r2SCAN run on AgAl3 in P4/mmm, -3% (001) biaxial strain finished: lowest ω_opt(Γ) (< 0 if imaginary) = 80.06 1/cm
PBEsol run on wurtzite BP in P63mc finished: lowest ω_opt(Γ) (< 0 if imaginary) = 209.7 1/cm, average high-frequency dielectric constant = 9.261 [measured: BP (zinc-blende, F-43m): electronic permittivity = 8.2]
PBE run on Mg3P2 in Pn-3m finished: lowest ω_opt(Γ) (< 0 if imaginary) = -27.29 1/cm, linear birefringence (e-ray index minus o-ray index) = 0.000
MS2 run on HfS2, free-standing 2D crystal, +0.75% in-plane biaxial strain finished: lowest ω_opt(Γ) (< 0 if imaginary) = 155.4 1/cm
PBE run on CsLiPb2Cl6 in P4/mmm finished: lowest ω_opt(Γ) (< 0 if imaginary) = -168.4 1/cm
LDA run on ordered Cd0.5Zn0.5O in P-4m2, -2.4% (001) biaxial strain finished: lowest ω_opt(Γ) (< 0 if imaginary) = 85.41 1/cm
PET-MAD-S 1.6 (machine-learned potential) run on ordered Zn0.5Cd0.5Te in P-4m2 finished: lowest ω_opt(Γ) (< 0 if imaginary) = 48.23 1/cm
MACE-MPA-0 (machine-learned potential) run on BaSnZr2O6 in Cmcm finished: lowest ω_opt(Γ) (< 0 if imaginary) = -67.83 1/cm